Calculated properties

| Crystal | Symmetry | Case | Method | Selenium–aluminum separation (2nd closest Al atom neighbouring Se or its initial position) [Å] | k_stretch(Se–Al) for the 2nd nearest Al neighbouring Se or its starting site [eV/Å²] | 3rd shortest Se–Al distance, counting neighbors of Se and of its unrelaxed position [Å] | Radial force constant for the 3rd shortest Se–Al contact (counting Al atoms neighbouring Se or its unrelaxed site) [eV/Å²] | Distance r(Se–Al) to the 4th nearest Al (counting atoms neighbouring Se or its site before relaxation) [Å] | k_stretch(Se–Al) for the 4th closest Al to Se among those adjacent to it or to its initial site [eV/Å²] |
|---|---|---|---|---|---|---|---|---|---|
| alpha-Al2O3 | R-3c | Se on O's site, charge +4, Se relaxed off the site, like an interstitial beside a vacancy | DFT (PBEsol) | 2.81 | 2.7 | 2.93 | 1.3 | 3.17 | 0.7 |